1. (0 1 0) LiC2HO2 surface (P-1, #2), 4.7 Å thick: r2SCAN film thickness measured between the outermost atomic centers 2.954 angstrom, minimum nearest-neighbour distance 1.084 angstrom
2. (11-20) GaLa4Zn3 surface (R-3m, #166), 13.1 Å thick: r2SCAN (remark: doubtful: the cell's symmetry or starting geometry may have kept it from a lower structure) film thickness measured between the outermost atomic centers 10.57 angstrom
3. (11-20) CaCdHP surface (P6_3mc, #186), 4.2 Å thick: HSE06 film thickness measured between the outermost atomic centers 2.509 angstrom, minimum nearest-neighbour distance 1.842 angstrom
4. (1 0 0) Be3O4Zn surface (I-42m, #121), 4.0 Å thick: HSE06 (remark: doubtful: the cells may differ in a second way, such as a distortion that only some of them made, so their differences needn't come from the stated change) film thickness measured between the outermost atomic centers 4.334 angstrom, minimum nearest-neighbour distance 1.454 angstrom
5. SrAl2H2 (P-3m1), (11-20) surface, 11.3 Å film: PBEsol film thickness measured between the outermost atomic centers 9.141 angstrom, minimum nearest-neighbour distance 1.720 angstrom
6. (11-20) AlH6Nd surface (R-3m, #166), 15.7 Å thick: PBEsol (remark: doubtful) film thickness measured between the outermost atomic centers 14.86 angstrom, minimum nearest-neighbour distance 1.703 angstrom
7. (11-20) BaBiHMg surface (P3m1, #156), 12.0 Å thick: HSE06 film thickness measured between the outermost atomic centers 11.76 angstrom, minimum nearest-neighbour distance 1.798 angstrom
8. (0 0 1) BrHIn surface (C2/m, #12), 13.4 Å thick: PBEsol film thickness measured between the outermost atomic centers 11.50 angstrom, minimum nearest-neighbour distance 0.763 angstrom
9. (0 0 1) BH4K surface (P4_2/nmc, #137), 16.3 Å thick: HSE06 film thickness measured between the outermost atomic centers 14.63 angstrom, minimum nearest-neighbour distance 1.224 angstrom
10. (1 1 0) CoCs3H6 surface (Fm-3m, #225), 6.2 Å thick: HSE06 film thickness measured between the outermost atomic centers 4.468 angstrom, minimum nearest-neighbour distance 1.529 angstrom
11. (0 1 0) EuH2 surface (Pnma, #62), 3.6 Å thick: PBEsol film thickness measured between the outermost atomic centers 2.497 angstrom, minimum nearest-neighbour distance 2.354 angstrom
12. (0 1 0) CaF4H2 surface (Fddd, #70), 7.5 Å thick: HSE06 film thickness measured between the outermost atomic centers 6.401 angstrom, minimum nearest-neighbour distance 1.040 angstrom